According to r²SCAN, Hf4BiAsP2 [P-6m2] has a hafnium 5d density of states at the Fermi energy per eV per hafnium atom of 0.36, a bismuth 6s density of states at the Fermi energy per eV per bismuth atom of 0.008, a bismuth 6p density of states at the Fermi energy per eV per bismuth atom of 0.033, an arsenic 4s density of states at the Fermi energy per eV per arsenic atom of 0.003, an arsenic 4p density of states at the Fermi energy per eV per arsenic atom of 0.030 and a phosphorus 3p density of states at the Fermi energy per eV per phosphorus atom of 0.021. According to r²SCAN, MoGaGe [Fdd2] has a molybdenum 4d density of states at the Fermi energy per eV per molybdenum atom of 1.47, a gallium 4s density of states at the Fermi energy per eV per gallium atom of 0.015, a gallium 4p density of states at the Fermi energy per eV per gallium atom of 0.11, a germanium 4s density of states at the Fermi energy per eV per germanium atom of 0.017 and a germanium 4p density of states at the Fermi energy per eV per germanium atom of 0.11.